formula  space group  system  theory  result
AgInS2  P63mc  (10-10) surface  r²SCAN  surface energy per unit area 0.31 J m-2
Ti3Mn2FeN  Fd-3m  -  GGA-PBEsol  bulk modulus 225 GPa